Calculations on Be_Si in 4H-SiC (4H structure, net charge -1, Cs-symmetric geometry) with HSE06 at r2SCAN's lattice yield an average distance between the defect Be atom and 3 neighboring C atoms of 1.827 Å.